Calculated properties

cubic Ag₂O (Pn3̄m, #224), (111) facet, 10.9 Å thick | LDA | surface energy σ: 0.7 J m⁻²